Hf2InN in No. 194
functional: r²SCAN
Hf–N nearest-neighbor distance: 2.25 Å
Hf–In nearest-neighbor distance: 3.08 Å

palladium ditelluride in No. 36
functional: r2SCAN+rVV10
Pd–Te nearest-neighbor distance: 2.70 Å